Computed values

| crystal | system | method | remark | O 1s BE shift (initial state only) vs. mean O BE of the defect-free film [eV] | O 1s binding energy shift in the initial-state approximation, relative to the same atom without the defect [eV] |
|---|---|---|---|---|---|
| amorphous In-Ga-Zn oxide (In:Ga:Zn = 4:1:1) | O atom (bonded to 3 In and 1 Zn; 3.68 Å from the defect) at an O vacancy holding one H (charge +1; as H on metal; the missing O was bonded to 2 In, 1 Ga and 1 Zn; nearest metals Ga at 2.0 Å, Zn at 2.2 Å, In at 2.4 Å, In at 2.6 Å and In at 2.8 Å) | r²SCAN | not checked against measurements; a learned potential made the glass; without the cell's charged background, about 0.2 eV higher per unit of positive charge; with the core hole its sign may differ | 0.22 | 0.10 |